Computed values

Q: What does hybrid DFT (HSE06) give for rutile titania?
A: The calculated electronic band gap is 3.4 eV.
In experiments on it, the band gap is 3.0 eV (rutile, direct).